Computed values

Q: What does r2SCAN meta-GGA give for the lanthanum rhodium silicide La₃Rh₄Si₄ in I4/mmm, No. 139?
A: The E_f is -1.05 eV per atom.

Task: estimate the DFT code (PBEsol) result for Si: silicon with 2 C and 1 O added, and 1 Si removed, structure 4c76c1.
Answer: ΔE vs. initial structure -0.93 eV

Q: What does r2SCAN+rVV10 give for the thallium copper iridium chloride Tl₂CuIrCl₆ in R3, No. 146?
A: The E_f is -0.93 eV per atom.

Q: What does DFT (PBE) give for the ZrN electrode on 2.3-nm-thick HfO₂ and 0.7-nm-thick SiO₂ with 2 aluminum atom(s) in the capping plane, 3 oxygen-plane and 4 contact-plane sites unoccupied, and 2 oxygen atom(s) in the second plane?
A: The work per unit area to separate the interface into two free surfaces is 6.17 J/m2.

Q: What does r2SCAN meta-GGA give for UReO6 in Pnma?
A: The average volume per atom is 15.2 Å3/atom.

Q: What does VASP (PBEsol, Makov-Payne) give for 3-fold coordinated VO in ZrO₂ for Δμ(O) = −4 eV?
A: The trap depth of the first electron is 1.06 eV, the first-electron relaxation energy is 0.931 eV and the binding energy (BE) is 0.000 eV.

Task: estimate the r2SCAN meta-GGA result for Zr₂AsS₂ in R3̄m, No. 166.
Answer: ρ_calc 4.72 g/cm^3, E_compound − E_competing phases 62 meV atom⁻¹, cohesive energy per atom 5.59 eV per atom and density of states at the Fermi level 0.43 per eV per atom

Task: estimate the HSE (33% exact exchange) defect energies in mass action result for ZnSe with 11% ZnTe, doped with 10^17.3 cm⁻³ As, grown at 800 °C with anion share 0.5 (remark: in holes, at the solubility limit).
Answer: base-10 logarithm of the doping limit per cm³ 12.71

Q: What does VASP (PBE, initial state) give for H–Si(NH)–O–Si(O)–OH dimers at +0.5% strain?
A: The N 1s chemical shift is -0.82 eV and the ΔBE(Si 2p, right atom) is 0.92 eV.

Q: What does r2SCAN meta-GGA give for Mg₃Nb₆O₉F₂ in P3̄m1, No. 164?
A: The ρ_calc is 5.57 g/cm^3, the E_compound − E_competing phases is 96 meV atom⁻¹, the cohesive energy per atom is 6.19 eV per atom and the density of states at the Fermi level is 0.06 per eV per atom.

Q: What does VASP (HSE06 on PBE+U geometries) give for Al₂Ga₁₈In₁₆N₃₆ (8 nm thick) with Ca-P defects?
A: The transition level referenced to the VBM is 0.8419 eV, the electron capture barrier is 0.224 eV, the log10 of the trap-assisted (SRH) recombination lifetime is -6.88 s and the log₁₀ of the internal quantum efficiency ηi at J = 10 A/cm² is 1.74 %.

Task: estimate the DFT (PBE) result for intermetallic YScNi₂ in Fm3̄m, No. 225.
Answer: average volume per atom 17.7 Å3/atom